{"formula": "bare (100) face of TiN", "case": "C atom (in C3H10NSi; bonded to 3 H and Si; one of 3 alike) of the adsorbed product of the step SiMe3(NHSiMe3) → SiMe3* + NHSiMe3*, coverage 0.86 per nm²", "xc": "r2SCAN ΔSCF on r2SCAN+rVV10 geometries", "remark": "not checked against measurements; the program warned about the relaxation's electronic state; the product may have lower forms", "initial-state part of the C 1s shift (relative to C bonded to 3 H and Si in gaseous SiMe3(NHSiMe3), after adding the adsorbate-free surface's work function) [eV]": -0.08}
{"formula": "hydroxylated m-HfO2(001) slab with 7.6 bridge-bonded OH per nm² of surface", "case": "C atom (in C3H9Si; bonded to 3 H and Si; one of 3 alike) of the adsorbed product of the step O-H* + SiMe3(NMe2) → O-SiMe3* + HNMe2, coverage 0.95 per nm²", "xc": "r2SCAN ΔSCF on r2SCAN+rVV10 geometries", "remark": "not checked against measurements; the product may have lower forms", "initial-state component of the C 1s chemical shift with respect to C with one Si and 3 H neighbours in N,N-dimethyltrimethylsilylamine vapour [eV]": 0.28}
{"formula": "low-cristobalite SiO2 (101) facet terminated by single silanols at 4.9/nm²", "case": "C atom (in C7H17HfN2O2; bonded to H and 2 O) of the adsorbed product of the step O-Hf(NEtMe)3* + HCOOH → O-Hf(NEtMe)2(O2CH)* + HNEtMe (earlier: Hf(NEtMe)4 binds at O-H and loses NEtMe as HNEtMe), coverage 0.61 per nm²", "xc": "r2SCAN ΔSCF on r2SCAN+rVV10 geometries", "remark": "not checked against measurements; the product may have lower forms", "C 1s initial-state CLS relative to the C bonded to H and 2 O in the free HCOOH molecule [eV]": 0.88}
{"formula": "bare h-La2O3(0001)", "case": "C atom (bonded to N and 2 C, and to La of the surface) of intact adsorbed aniline, coverage 0.83 per nm²", "xc": "r2SCAN ΔSCF on r2SCAN+rVV10 geometries", "remark": "not checked against measurements", "initial-state part of the C 1s shift (relative to C bonded to N and 2 C in gaseous aniline) [eV]": 0.81}